compound & space group & method & ΔE$_{f}$ [eV/atom] \\
\hline
Ni3PtS4 & Fmmm & PET-OMat-S (machine-learned potential) & -0.4 \\